Mg2CdHgTe4 (P3m1, #156), Bi substitutional on Hg (BiHg), 1 in 4 | DD-PBE0 (remark: doubtful: the k-mesh, or the interpolation on it, may be too coarse) | computed widest gap near the Fermi level: 0.888 eV | net spin moment of the cell: 0.000 μB | largest spin moment on one atom: 0.000 μB
GeS2 (I-42d, #122), Al substitutional on Ge (AlGe), 25% Al | DFT (r2SCAN) | computed widest gap near the Fermi level: 2.688 eV | computed gap between filled and empty levels: 0.000 eV; vs experimental value: undoped GeS2 (phase not stated): band gap 3.4 eV
γ-Na2MoO4, Cr substitutional on Mo (CrMo), 1 in 4 | DFT (r2SCAN) | computed widest gap near the Fermi level: 3.379 eV | computed gap between filled and empty levels: 3.379 eV; vs experimental value: undoped Na2MoO4 (Fd-3m): optical gap 4.57 eV (absorption edge from [F(R)hv]^2 plot, UV-Vis diffuse reflectance)
Cu2ZnSiSe2Te2 (C2, #5), In substitutional on Zn (InZn), 25% In | DD-PBE0 (remark: doubtful) | computed widest gap near the Fermi level: 0.383 eV | net spin moment of the cell: 0.000 μB | largest spin moment on one atom: 0.000 μB
In2Ga3AlSb6 (P-4m2), Tl substituting for In, 12.5% Tl | DFT (r2SCAN) (remark: doubtful: the k-mesh, or the interpolation on it, may be too coarse) | computed widest gap near the Fermi level: 0.230 eV | computed gap between filled and empty levels: 0.230 eV
MgCd4S5 (I-4m2, #119), Se substitutional on S (SeS) (site 2 of 3), 1 in 15 | optB88-vdW | computed widest gap near the Fermi level: 1.263 eV | computed gap between filled and empty levels: 1.263 eV
CsKO2 (C2/c, #15) | hybrid DFT (HSE06) | computed widest gap near the Fermi level: 3.546 eV | computed gap between filled and empty levels: 3.546 eV
In4Al2P5Sb (P1, #1) | hybrid DFT (HSE06) | computed widest gap near the Fermi level: 1.347 eV | computed gap between filled and empty levels: 1.347 eV
In2GaN3 (C222_1, #20), C substitutional on N (CN) (next to 1 Ga and 3 In), 1 in 12 | hybrid DFT (HSE06) | computed widest gap near the Fermi level: 0.637 eV | computed gap between filled and empty levels: 0.000 eV
RbKNaSb (F-43m, #216), P substitutional on Sb (PSb), 1 in 8 | ωB97X | computed widest gap near the Fermi level: 5.533 eV | computed gap between filled and empty levels: 5.533 eV
Hf2ZrS4Se2 (P1, #1) | BEEF-vdW | computed widest gap near the Fermi level: 0.873 eV | computed gap between filled and empty levels: 0.873 eV
Ba2Mn2As2O (C2/m, #12), neutral As monovacancy (VAs), 28-atom cell | hybrid DFT (HSE06) | computed widest gap near the Fermi level: 0.617 eV | computed gap between filled and empty levels: 0.000 eV
FrRb2Br3 (P-3m1, #164), neutral Fr-on-Rb antisite (FrRb), 24-atom cell | N12 | computed widest gap near the Fermi level: 4.118 eV | computed gap between filled and empty levels: 4.118 eV
Pb4SSe2Te (R3m), Sb substituting for Pb (next to 3 Se and 3 Te), 1 in 16 | hybrid DFT (HSE06) | computed widest gap near the Fermi level: 0.817 eV | computed gap between filled and empty levels: 0.000 eV
RbKAuP (Ama2), neutral H interstitial, 32-atom cell | SCAN | computed widest gap near the Fermi level: 1.056 eV | computed gap between filled and empty levels: 0.000 eV
wurtzite InSb (P63mc), Cl substituting for Sb, 1 in 24 | hybrid DFT (HSE06) (remark: doubtful) | computed widest gap near the Fermi level: 0.334 eV; vs experimental value: undoped InSb (sphalerite, F-43m): band gap 0.17 eV (300 K, direct)